DFT results

## trigonal HfCs₂F₆ (P3̄m1, #164), ion: Bi3+
r²SCAN with spin-orbit coupling, ΔSCF results
Stokes shift of Bi³⁺: 0.76 eV

## orthorhombic HfCs₂O₃ (Cmcm, #63), ion: Bi3+
r²SCAN with spin-orbit coupling, ΔSCF results
Stokes shift of Bi³⁺: 1.19 eV